First-principles data

Calculations on the N–N complex (N_O–N_O) in zircon-type hafnium(IV) silicate (charge-state-specific ground-state geometry) with DFT-r2SCAN (remark: not checked against measurements) yield a relaxation volume (charge 0) of 1.7 Å³, a slope of the formation energy with tensile biaxial strain in the (001) plane (charge 0) of 34 meV/%, a slope of the formation energy with tensile strain under uniaxial stress along [100] (charge 0, minimum over orientations) of -11 meV/% and a slope of the formation energy with tensile strain under uniaxial stress along [100] (charge 0, maximum over orientations) of 44 meV/%. Calculations on the V_N–F complex in vanadium(III) nitride (VN) in P6̄m2 (F coordination: 6 V + 8 N) with DFT-r2SCAN (remark: rough, from a coarse k-mesh) yield a relaxation volume of 2.5 Å³. Calculations on an Au interstitial defect (Auᵢ) in magnesium monoxide (MgO) (in the energetically most favorable arrangement on its migration route) with DFT-HSE06 (remark: not checked against measurements) yield a relaxation volume (charge +1, Fermi level at the valence band top) of 34.8 Å³ and a relaxation volume (charge +1, Fermi level at the conduction band bottom) of 45.2 Å³. Calculations on the N–S complex (N_Si–S_Si) in elemental silicon (Si) (charge-state-specific ground-state geometry) with DD-r²SCAN yield a relaxation volume (charge +1, Fermi level at the valence band top) of -20.8 Å³, a relaxation volume (charge +1, Fermi level at the conduction band bottom) of -23.5 Å³, a slope of the formation energy with tensile biaxial strain in the (001) plane (charge +1, Fermi level at the valence band top) of 163 meV/%, a slope of the formation energy with tensile strain under uniaxial stress along [110] (charge +1, Fermi level at the valence band top, minimum over orientations) of -15 meV/% and a slope of the formation energy with tensile strain under uniaxial stress along [110] (charge +1, Fermi level at the valence band top, maximum over orientations) of 167 meV/%. With DFT-HSE06, we obtain for Ni on Ge's site in diamond-cubic Ge in Fd-3m (in its lowest form at each charge) a relaxation volume (charge -2, Fermi level at the valence band top) of -2.4 Å³, a relaxation volume (charge -2, Fermi level at the conduction band bottom) of -18.7 Å³, a slope of the formation energy with tensile biaxial strain in the (001) plane (charge -2, Fermi level at the valence band top, minimum over orientations) of -19 meV/%, a slope of the formation energy with tensile biaxial strain in the (001) plane (charge -2, Fermi level at the valence band top, maximum over orientations) of 31 meV/%, a slope of the formation energy with tensile strain under uniaxial stress along [110] (charge -2, Fermi level at the valence band top, minimum over orientations) of -45 meV/% and a slope of the formation energy with tensile strain under uniaxial stress along [110] (charge -2, Fermi level at the valence band top, maximum over orientations) of 26 meV/%. With DFT-HSE06, we obtain for the La–H complex (La_Al–Hᵢ) in alpha-aluminium oxide (charge-state-specific ground-state geometry) (remark: not checked against measurements) a relaxation volume (charge -1, Fermi level at the valence band top) of 23.6 Å³, a relaxation volume (charge -1, Fermi level at the conduction band bottom) of 15.3 Å³, a slope of the formation energy with tensile biaxial strain in the (001) plane (charge -1, Fermi level at the valence band top) of -949 meV/%, a slope of the formation energy with tensile strain under uniaxial stress along [100] (charge -1, Fermi level at the valence band top, minimum over orientations) of -416 meV/% and a slope of the formation energy with tensile strain under uniaxial stress along [100] (charge -1, Fermi level at the valence band top, maximum over orientations) of -261 meV/%. Calculations on the Sc–vacancy complex (Sc_Si–V_C) in 4H-carborundum in P6₃mc (charge-state-specific ground-state geometry) with DFT-HSE06 (remark: not checked against measurements) yield a relaxation volume (charge +1, Fermi level at the valence band top) of 5.0 Å³, a relaxation volume (charge +1, Fermi level at the conduction band bottom) of 5.4 Å³, a slope of the formation energy with tensile biaxial strain in the (001) plane (charge +1, Fermi level at the valence band top) of -208 meV/%, a slope of the formation energy with tensile strain under uniaxial stress along [100] (charge +1, Fermi level at the valence band top, minimum over orientations) of -98 meV/% and a slope of the formation energy with tensile strain under uniaxial stress along [100] (charge +1, Fermi level at the valence band top, maximum over orientations) of -51 meV/%. Calculations on the Al–vacancy complex (Al_Y–V_O) in C-type yttrium(III) oxide (charge-state-specific ground-state geometry) with DFT-r2SCAN (remark: not checked against measurements) yield a relaxation volume (charge +1, Fermi level at the valence band top) of -14.3 Å³ and a relaxation volume (charge +1, Fermi level at the conduction band bottom) of -10.0 Å³.